First-principles data

hexagonal GaN, N vacancy next to As replacing N (V_N–As_N), charge 0, spin 1/2, about Cs symmetry, nucleus: Ga with 3 N at 1.94 to 1.99 Å, with the most spin, mean of 2 alike by DD-PBE0 on HSE06 geometries => ⁶⁹Ga quadrupole coupling constant 27.5 MHz, Voronoi spin population of the atom 0.168 electrons